According to hybrid DFT (HSE06), Co substituting for Si in Hf5Si3 in P63/mcm (1 in 12) has a density of states within about 0.4 eV of the Fermi level of 0.443 states/eV per atom. At the DFT (r2SCAN) level, ZrNbFe2P2 in Pmn21 shows a volume of 13.2 Å³ per atom. At the hybrid DFT (HSE06) level, the (001) facet of BaTiO₃ (barium titanium oxide) in C2/c, #15 (slab thickness = 8.9 Å) shows an electron affinity of 1.32 eV. Experimentally, BaTiO3 (P4mm) has an electron affinity of 3.82 eV. At the DFT (r2SCAN) level, a neutral Au vacancy in PdAu2Ag5 in Pbam (32-atom cell, from the pure elements) shows a formation energy of 1.12 eV.